r2SCAN predicts that the La–Ta complex (LaHf–TaHf) in ordered Hf<sub>0.5</sub>Zr<sub>0.5</sub>O<sub>2</sub> (Pc) (polar orthorhombic phase, alternating Hf/Zr (001) layers, charge state 0) has a net atomic charge from Bader analysis for one Zr atom 3.4 Å from the center of the defect of 2.66 e, an O Bader charge averaged over 2 atoms located 3.7 Å from the center of the defect of -1.32 e, a net atomic charge from Bader analysis for one O atom 3.9 Å from the center of the defect of -1.33 e, a net atomic charge from Bader analysis for one O atom 4.0 Å from the center of the defect of -1.32 e and a net atomic charge from Bader analysis for one O atom 4.1 Å from the center of the defect of -1.33 e.

rev-vdW-DF2 predicts that the decomposition of adsorbed TaH<sub>3</sub> to adsorbed TaH<sub>2</sub> and adsorbed H on the nitrogen-terminated (10-11) face of ε-TaN (remark: this method missed its lab check) has a barrier height from the adsorbed reactant to the transition state of 0.56 eV.

PBEsol gives the band of the antisymmetric N-H stretch of NH2 bonded to Mo and N (one mode per cell) at the reacting site after the step N2H4 → NHNH2* + H* (N2H4 dissociates at a bond to H) on Mo(110)-(2×1)-O surface, 0.5 ML O in threefold hollows (supercell cross-section 1.1 nm²) (remark: such values missed their lab check in r2SCAN+rVV10; the product may have lower forms) a vibrational frequency in the harmonic approximation of 3355 cm-1.

r2SCAN predicts that an O atom (bonded to 1 In and 2 Ga; 2.68 Å from the defect) at an O vacancy holding one H (charge -1; as H on metal; the missing O was bonded to 3 In and 1 Ga; nearest metals Ga at 1.5 Å, In at 2.4 Å, In at 2.4 Å, In at 2.5 Å and Ga at 3.6 Å) in amorphous In-Ga-O with In:Ga = 1:1 (remark: such values missed their lab check; a learned potential made the glass; it may ionize in a larger cell; metals trap two of the electrons, and in HSE06 such forms are almost never as stable as charge +1) has a ¹⁷O QCC (C_Q) of 4.82 MHz and an asymmetry parameter of the nuclear quadrupole interaction of 0.36.

r2SCAN predicts that the Bi–Bi complex (BiSi–BiSi) in Si (net magnetization 1 μB (q = +1), 0 μB (q = 0)) (remark: one charge is never the lowest (negative U); it has rearranged away from the named sites; the pair isn't bound at some charges; one vibration describes it poorly; from an extrapolated curve; such barriers missed their lab check, and real ones can be far lower) has an electron capture barrier E<sub>b</sub> (classical, CCD, initial charge state q = +1) of 0.00 eV and an E<sub>b</sub>,p (classical, CC diagram, q = 0 before capture) of 0.17 eV.

ωB97X-D3(BJ) predicts that the gas-phase ligand exchange TaH3Cl2 + AlH3 → TaH4Cl + AlH2Cl has a first reactant's reacting Ta–Cl bond length of 2.26 Å, a Mayer's bond order for the reacting tantalum-chlorine bond in the first-listed reactant of 1.21, a first reactant's Hirshfeld charge on tantalum of 0.52 e, a reacting Al-H bond distance in reactant 2 of 1.59 Å, an Al-H Mayer BO (reacting bond, reactant 2) of 0.95 and a Hirshfeld charge of the aluminum atom in the second reactant of 0.49 e.

transition-state theory on r2SCAN+rVV10 predicts that the reaction GaCl3(g) → GaCl2* + Cl* (dissociative adsorption) at two atoms of one trimer (bare As and bare As) on bare InAs(111)B surface in its (2×2) phase (periodic surface cell, 1.92 nm²) (remark: this method missed its lab check on barriers) has a base-10 logarithm of the per-site rate (s⁻¹, per free site) of barrier crossing from the gas at 1 Torr and 400 °C of -1.6, a base-10 logarithm of the per-site rate (s⁻¹, per free site) of barrier crossing from the gas at 1 Torr and 550 °C of -0.9, a base-10 logarithm of the per-site rate (s⁻¹, per free site) of barrier crossing from the gas at 1 Torr and 700 °C of -0.4, a log10 of the rate coefficient in s⁻¹ for crossing the barrier out of the adsorbed state at 400 °C of 2.5, a log10 of the rate coefficient in s⁻¹ for crossing the barrier out of the adsorbed state at 550 °C of 4.4 and a log10 of the rate coefficient in s⁻¹ for crossing the barrier out of the adsorbed state at 700 °C of 5.7.

HSE06 on r2SCAN geometries predicts that a metal with a share of the trapped electrons at interstitial H (charge -1; with two electrons trapped on metals) in amorphous In-Ga-Zn oxide (In:Ga:Zn = 1:3:2) (remark: such values missed their lab check, which had only other elements; a learned potential made the glass; some sites may ionize in a larger cell; some sites include a lasting rearrangement of the glass; most sites are probably less stable than at charge +1) has a mean magnitude of the ¹¹⁵In quadrupolar coupling constant C_Q over 27 sites where that atom is In of 332 MHz, a lower end of the range of ¹¹⁵In C_Q magnitudes at 27 indium sites of 121 MHz, a max abs(C_Q) for ¹¹⁵In over 27 sites where that atom is In of 539 MHz, a spread (1 s.d.) in the absolute value of the nuclear quadrupole coupling constant C_Q of ¹¹⁵In among 27 sites where the atom is indium of 109 MHz, a mean absolute ¹¹⁵In NQCC (C_Q) for the 7 sites with 3 O in the first coordination shell of 330 MHz and a mean absolute ¹¹⁵In NQCC (C_Q) for the 13 sites with 4 O in the first coordination shell of 326 MHz.